{"compound": "URb₃F₈", "space_group": "I4/mmm, #139", "method": "r2SCAN+U", "site moments (U) [μB]": 0.87}
{"compound": "VCr₂O₆", "space_group": "P4₂/mnm, #136", "method": "r2SCAN+U", "site moments (Cr) [μB]": 2.09, "site moments (V) [μB]": 0.41}